Calculated properties

formula  space group  case  theory  result  measured
Ti4Al3  P6/mmm  +1.5% shear strain between [1-100] and [0001]  MACE-MPA-0 (machine-learned potential)  strain energy 0.617 meV per atom; σ_shear 0.822 GPa  -
Mo5Ru3  P4/mmm  on the lattice of Ta5Ru3  HSEsol  average DOS within approximately ±0.2 eV of the Fermi level 0.865 states/eV per atom  -
Co1 Ga1 Sc1 Zn1  F-43m, #216  -  HSE06 hybrid DFT  lowest optical-branch frequency at the BZ center (negative for an imaginary mode) 80.16 cm-1  -
Ga3 Pt2 Y1  P6/mmm, #191  -  PET-MAD-S 1.6 (machine-learned potential)  elastic stiffness c44 44.43 GPa; Voigt-Reuss-Hill Poisson ratio ν_VRH 0.308; longitudinal acoustic velocity (polycrystalline average) 4.178 km/s; isotropic aggregate V_S 2.201 km/s; Debye temperature from elastic wave velocities 282.3 K  -
Al1 Ga1 O4 Rb2  I-4, #82  -  WC  formation energy per atom -2.33 eV per atom  -
Bi1 O8 Sb1 V2  P2, #3  -  r2SCAN meta-GGA  lowest optical-branch frequency at the BZ center (negative for an imaginary mode) 29.30 cm-1  -
CrFe2ZnN  P4/mmm  -  MACE-MPA-0 (machine-learned potential)  elastic stiffness c44 68.25 GPa; Voigt-Reuss-Hill Poisson ratio ν_VRH 0.272; longitudinal acoustic velocity (polycrystalline average) 5.829 km/s; isotropic aggregate V_S 3.263 km/s; Debye temperature from elastic wave velocities 485.9 K  -
CuAu-ordered CuInTe2  -  -  DFT (PBEsol)  formation energy per atom -0.22 eV per atom  CuInTe2 (I-42d): formation enthalpy = -107.1 kJ/mol, or -0.2775 eV/atom